First-principles data

Formula & Symmetry & System & Method & Calculated VBM–CBM gap [eV] \\
\hline
Hf$_2$TiNi (110) & P4/mmm & d$_{slab}$ = 6.6 Å & HSE06 & 0.00 \\
ScAuZnAl (110) & F-43m & d$_{slab}$ = 9.1 Å & optB88-vdW & 0.00 \\
L12 VRh$_3$ & - & - & PBEsol+DMFT & 0.00 \\
W$_4$Mo$_5$ (110) & I4/mmm & d$_{slab}$ = 13.3 Å & HSE06 & 0.00 \\